formula; space group; functional; ε_2^inter(3 eV); ε_2^inter(5 eV)
Y4Ag2GaAl; R-3m; DFT (r2SCAN); 11; 4.2